- Br6 S2 Ti3 (P-3m1), bands: r2scan, kelvin: 600: r2SCAN+DMFT on the frontier bands at 600 K, paramagnetic calculated electronic gap of the paramagnetic phase from dynamical mean-field theory applied to the frontier bands 0.0 eV
- YCrO4 (I41/a), bands: r2scan, kelvin: 600: r2SCAN+DMFT on the frontier bands at 600 K, paramagnetic calculated electronic gap of the paramagnetic phase from dynamical mean-field theory applied to the frontier bands 2.3 eV, single-axis long-lived local moment of the paramagnetic phase with the frontier bands treated in DMFT 1 μ_B, single-axis instantaneous local moment (frontier-band DMFT) 1 μ_B
- double perovskite La2MgRuO6, bands: pbesol, kelvin: 600: PBEsol+DMFT on the frontier bands at 600 K, paramagnetic calculated electronic gap of the paramagnetic phase from dynamical mean-field theory applied to the frontier bands 1.9 eV, single-axis long-lived local moment of the paramagnetic phase with the frontier bands treated in DMFT 2 μ_B, single-axis instantaneous local moment (frontier-band DMFT) 2 μ_B
- F3 K1 O1 V1 (Amm2), kelvin: 600: PBEsol+DMFT on the frontier bands at 600 K, paramagnetic calculated electronic gap of the paramagnetic phase from dynamical mean-field theory applied to the frontier bands 6.8 eV, single-axis long-lived local moment of the paramagnetic phase with the frontier bands treated in DMFT 1 μ_B, single-axis instantaneous local moment (frontier-band DMFT) 1 μ_B
- Co1 La1 Na1 O6 W1 (P21), kelvin: 600: PBEsol+DMFT on the frontier bands at 600 K, paramagnetic calculated electronic gap of the paramagnetic phase from dynamical mean-field theory applied to the frontier bands 1.2 eV, single-axis long-lived local moment of the paramagnetic phase with the frontier bands treated in DMFT 3 μ_B, single-axis instantaneous local moment (frontier-band DMFT) 2.99 μ_B
- cobalt tellurite (CoTeO3) (Pnma), kelvin: 600: PBEsol+DMFT on the frontier bands at 600 K, paramagnetic calculated electronic gap of the paramagnetic phase from dynamical mean-field theory applied to the frontier bands 1.7 eV, single-axis long-lived local moment of the paramagnetic phase with the frontier bands treated in DMFT 3 μ_B, single-axis instantaneous local moment (frontier-band DMFT) 2.99 μ_B